Simulation summary

compound, method, remark, "interlayer mass-transport rate per path, hopping mechanism, downward, at 25 °C [s⁻¹]", "interlayer mass-transport rate per path, hopping mechanism, downward, at 100 °C [s⁻¹]", "interlayer mass-transport rate per path, hopping mechanism, downward, at 250 °C [s⁻¹]", "interlayer mass-transport rate per path, hopping mechanism, downward, at 400 °C [s⁻¹]"
single Mo adatom at a square-microfacet (A-type) step on the Ag(111) surface, transition-state theory on PBEsol with r2SCAN+rVV10's prefactor, "the same calculation in r2SCAN+rVV10 missed its lab check on barriers; the adatom is metastable, as it's lower once it enters or rearranges the surface", 160, 16000, 3e+06, 5.5e+07
single Sb adatom at a close-packed step on the Au(100) surface, transition-state theory on r2SCAN+rVV10, this method missed its lab check on barriers, 5.9e-08, 0.00051, 16, 4800
isolated Mn adatom at the B-type step (triangular microfacet) on Re(0001), transition-state theory on r2SCAN+rVV10, this method missed its lab check on barriers, 73000, 2.1e+06, 9.6e+07, 8e+08
isolated Co adatom at the B-type step (triangular microfacet) on Ni(111), transition-state theory on r2SCAN+rVV10 with RPBE's prefactor, "this method missed its lab check on barriers; the adatom is metastable, as it's lower once it enters or rearranges the surface", 0.62, 210, 160000, 6.1e+06
single W adatom at a close-packed step on the Ta(110) surface, transition-state theory on RPBE with PBEsol's prefactor, the same calculation in r2SCAN+rVV10 missed its lab check on barriers, 8.3e-28, 7e-20, 7.7e-11, 7.8e-06